hexagonal boron nitride, B vacancy (V_{B}), at the measured lattice, charge 0, spin 1/2, about C2v symmetry, nucleus: B with 3 N at 1.40 to 1.45 Å, 1.4 Å from the atom with the most spin, mean of 2 alike
functional: DD-PBE0 on HSE06 geometries
remark: may be spin-contaminated
¹¹B Fermi contact term A_iso: -9.67 MHz
¹¹B anisotropic hyperfine constant b (A∥ = a + 2b): 7.22 MHz
e²qQ/h for ¹¹B: 3.53 MHz
N↑ − N↓ in the atom's Voronoi cell: 0.005 electrons